1. BiFe2O6Sb in R3, #146: r²SCAN+U density 6.95 g/cm³, energy above competing phases 65 meV/atom
2. AgBi3O6 in P21/c, #14: r²SCAN density 9.30 g/cm³, energy above competing phases 38 meV/atom, cohesive energy 3.65 eV/atom
3. Sc3AlO in Pm-3m: GGA-PBEsol density 3.62 g/cm³, energy above competing phases -65 meV/atom, states at Fermi level 0.63 per eV per atom
4. CaIn5Pb2 in P4/mmm, #123: GGA-PBEsol density 8.00 g/cm³, energy above competing phases 33 meV/atom, states at Fermi level 0.48 per eV per atom
5. La4O19Rh6 in I23, #197: r²SCAN density 6.80 g/cm³, energy above competing phases 10 meV/atom, cohesive energy 5.44 eV/atom, states at Fermi level 0.28 per eV per atom
6. S7Tm5 in C2/m, #12: r²SCAN+rVV10 density 6.90 g/cm³, energy above competing phases -7 meV/atom, states at Fermi level 0.11 per eV per atom
7. Hg4BeSe5 in I-4: r²SCAN+rVV10 density 7.70 g/cm³, energy above competing phases 35 meV/atom, cohesive energy 2.38 eV/atom
8. AlB8HfTi2 in P6/mmm, #191: r²SCAN density 6.05 g/cm³, energy above competing phases 48 meV/atom, cohesive energy 6.53 eV/atom, states at Fermi level 0.18 per eV per atom
9. Al2LiTi in I4/mmm, #139: r²SCAN density 2.83 g/cm³, energy above competing phases 209 meV/atom, cohesive energy 3.50 eV/atom, states at Fermi level 0.51 per eV per atom
10. STeZn2 in Cm, #8: r²SCAN density 5.08 g/cm³, energy above competing phases 50 meV/atom, cohesive energy 2.77 eV/atom
11. NaLiPbSnBi6 in P21/m: r²SCAN+rVV10 density 8.66 g/cm³, energy above competing phases 58 meV/atom, cohesive energy 2.56 eV/atom, states at Fermi level 0.25 per eV per atom
12. BeMgO2 in P3m1, #156: r²SCAN+U density 3.20 g/cm³